First-principles data

With ωB97X-D3(BJ), we obtain for the transition state of the gas-phase reaction Si(CH3)2(N(CH3)2)2 + cyclo[OSiH2OSiH2OSiH2] → Si(CH3)2(N(CH3)2)(OSiH2OSiH2OSiH2N(CH3)2) (singlet path; second reactant: a molecular model of a siloxane ring of three Si; surface modeled: silica) an absolute frequency of the imaginary mode of 58 cm^-1, a N···Si separation in the additional bonding contact between the reactants of 2.05 angstrom, a Mayer bond order of the additional N–Si bond between the two reactants of 0.50 and a net charge of the first reactant fragment from Hirshfeld population analysis of 0.31 e.

Calculations on Hf0.5Zr0.5O2 with molybdenum on 12.5% of its cation sites and charge-compensating vacancies on 6.25% of its cation sites, in the polar orthorhombic Pca2_1 phase (zero stress, single Zr14Hf12Mo4O64 SQS, homogeneous polarization switching via Pbcm, O ions crossing the cation planes) with r²SCAN+rVV10 (remark: this method missed its lab check; real films switch at far lower fields) yield an intrinsic coercive field from max. dE/dP along the path, forward switching of 21.5 MV/cm and an intrinsic Ec from the steepest slope of the path (backward) of 21.5 MV/cm.

With ωB97X-D3(BJ), we obtain for gaseous MoCpMe2 (name: (cyclopentadienyl)dimethylmolybdenum) (remark: a ground state's spin is unsure) a min. Mo-C distance (centre to ligand) of 2.151 angstrom, a longest center-to-ligand Mo–C distance of 2.394 angstrom, a C–Mo–C angle of 92 degrees, a C-Mo-Cp angle (min.) of 134 degrees and a max ∠(C–Mo–Cp) of 135 degrees.

With r²SCAN+rVV10, we obtain for an unsupported 6-cation-layer Hf0.5Zr0.5O2 (001) slab cleaved from the tetragonal P42/nmc phase (indexed on a 3.6 × 3.6 × 5.2 Å cell, Hf and Zr in alternate planes, at +1.5% biaxial strain, bare, held to its symmetry) (remark: not checked against measurements) an in-plane stress along the 5.14 Å cell edge in the bulk crystal at the same strain (tensile positive) of 8.76 GPa, an in-plane normal stress of the equally strained bulk transverse to the 5.14 Å lattice vector (positive in tension) of 8.74 GPa and a magnitude of the in-plane shear stress along the 5.14 Å cell edge in the bulk crystal at the same strain of 0.03 GPa.

With DFT (r2SCAN), we obtain for the 11 non-hydroxyl O atoms (those within 4 Å of the defect) at interstitial H (charge -1; as a hydroxyl; nearest metals Ga at 2.3 Å, Zn at 2.5 Å, Zn at 2.5 Å, Zn at 2.5 Å and Ga at 2.6 Å) in amorphous InGaZnO_x (In/Ga/Zn molar ratio 4/2/3) (remark: not checked against measurements; a learned potential made the glass; it may ionize in a larger cell; metals trap two of the electrons, and in HSE06 such forms are almost never as stable as charge +1; without the cell's charged background, about 0.2 eV higher per unit of positive charge) a site-averaged initial-state O 1s CLBE shift relative to the same sites without the defect of -0.03 eV.

With BEEF-vdW on rescaled rev-vdW-DF2 geometries, we obtain for one Ti atom filling a single Al vacancy 2.5 Å beneath the Al/Sc-terminated (111) facet of Al3Sc (remark: the same calculation in rev-vdW-DF2 missed its lab check on pure metals) a substitution energy E_sub (Ti on the Al site, elemental solid reference states) of 0.75 eV and an impurity segregation energy, E(this site) − E(same site type 4.9 Å deep) of -0.09 eV.

Calculations on the copper interstitial in B4 zinc monoxide with hybrid DFT (HSE06) (remark: a lower state may be missing; this method missed its lab check on levels) yield a zero-phonon line energy E_ZPL for capture of an electron by the defect with charge +2 of 1.97 eV and a Franck–Condon shift for electron capture at charge +2 of 1.47 eV.

Calculations on a free-standing 1.84 nm thick (100) film of cubic cobalt monoaluminide in Pm-3m (13 atomic layers thick, Al-terminated top and bottom, current in the [011] direction at 300 K) with r²SCAN on rescaled PBEsol geometries (remark: not checked against measurements) yield a ballistic conductance per unit width for a Fermi level shift of -0.2 eV of 11.8 G₀/nm, a ballistic conductance per unit width for a Fermi level shift of -0.1 eV of 11.7 G₀/nm, a ballistic conductance per unit width for a Fermi level shift of +0.1 eV of 11.4 G₀/nm and a ballistic conductance per unit width for a Fermi level shift of +0.2 eV of 13.8 G₀/nm.

Calculations on the fluorine–hydrogen complex (F_i–H_i) in monoclinic indium gallium zinc oxide in P2/m (Ga and Zn ordered in rows, charge 0, atom: F with 1 Ga at 1.93 Å, 2 Zn at 1.99 to 2.04 Å and 3 O at 2.24 to 2.32 Å, part of the defect) with r²SCAN ΔSCF (remark: such values missed their lab check, which had only other elements) yield a F 1s core-level shift with respect to F_O in the +1 charge state of -1.42 eV, a F 1s initial-state CLS vs. F_O (q = +1) of -1.80 eV and a final-state contribution to the F 1s core-level shift relative to F on the O site in charge state +1 of 0.38 eV.

With ωB97M-V/SMD//B3LYP-D4 with no outer waters, we obtain for the aqueous complexation reaction [Cr(H2O)6]³⁺ + CH2N5⁻ = [Cr(CH3N5)(OH)(H2O)4]²⁺ + H2O (ligand, in any protonation state: 5-aminotetrazolate) (remark: this method missed its lab check; the method's mean absolute error on like measurements is 8.1 log units) a log K for binding at 25 °C of 15.9 and a standard reaction Gibbs energy at 25 °C of -90.8 kJ mol⁻¹.

With DFT (LDA), we obtain for Pca2₁ Hf0.5Zr0.5O2 with 6.25% Sc on cation sites, compensated by vacancies on 1.56% of O sites (polar-phase (001) in-plane lattice, ε∥ = 0%, this phase in its lowest-energy epitaxial orientation, single quasirandom Hf15Zr15Sc2O63 supercell) (remark: not checked against measurements) a calculated band gap (counting any defect levels) of 3.5 eV.

With DFT (r2SCAN), we obtain for the carbon–oxygen complex (C_N–O_i) in β-trisilicon tetranitride (+1 charge state, on the 3-fold coordinated N site (N–Si = 1.73 Å)) (remark: such values missed their lab check; the frozen core may make Si's shifts 10 to 20% too large) a Si 2p binding energy shift relative to defect-free bulk in the initial-state approximation (single atom 2.1 Å from the defect centre) of 0.23 eV, a Si 2p binding energy shift relative to defect-free bulk in the initial-state approximation (single atom 2.2 Å from the defect centre) of 0.83 eV, a Si 2p binding energy shift relative to defect-free bulk in the initial-state approximation (single atom 2.3 Å from the defect centre) of 0.32 eV and a ΔEB(Si 2p) relative to the perfect crystal (initial state, mean of 2 atoms 3.3 Å from the defect centre) of 0.71 eV.